* Ga5AlP6 (Cm): HSE06@PBE calculated bandgap 2.24 eV
* antifluorite K2Se (Fm-3m): HSE06@PBE calculated bandgap 2.90 eV
* TiNbC2 (R-3m), (10-10) surface, 5.4 Å film: r2SCAN+rVV10 calculated bandgap 0.00 eV
* Sn2S3Se (C2/m): GLLB-SC calculated bandgap 1.65 eV
* SiO2, (001) surface slab, approximately 9 Å thick, with Se on the outermost O sites: HSE06@PBE calculated bandgap 3.53 eV
* K4AgAuSb2 (C2/m): PBEsol+D3 calculated bandgap 0.99 eV
* In2Ga3As5 (R3m): DFT (LDA) calculated bandgap 0.00 eV [lab value: Ga0.6In0.4As (alloy, F-43m): band gap = 0.9 eV (polycrystal, direct, n-type, extrapolated to 0 K, optical absorption)]
* (11-20)-oriented In2GaPAs2 surface (P3m1), film 6.2 angstroms in thickness: DFT-HSE06 calculated bandgap 0.98 eV
* Al2In4Te3Se3, sheet: PBE+D3(BJ) calculated bandgap 1.59 eV
* SnSi4Ge11 (Pm): DFT-HSE06 calculated bandgap 0.66 eV
* (11-20)-oriented GaAlSb2 surface (R3m), film 8.7 angstroms in thickness: LAK calculated bandgap 0.95 eV
* LaGa2 (Imma): r2SCAN+D3(BJ) calculated bandgap 0.00 eV [lab value: LaGa2 (P6/mmm): band gap = 0 eV (a metal, no gap)]
* InGaAl2O6 (R3): RPBE calculated bandgap 3.05 eV
* Ga6AlInP8 (Pm): HSE06@PBE calculated bandgap 2.11 eV
* (11-20)-oriented Al2BAs3 surface (P3m1), film 5.7 angstroms in thickness: HSE06@PBE (remark: doubtful: the step to a band edge, which was taken from another method's bands, may not hold here) calculated bandgap 0.74 eV
* Sc4SeTeS4, atomically thin sheet: DFT-r2SCAN calculated bandgap 0.88 eV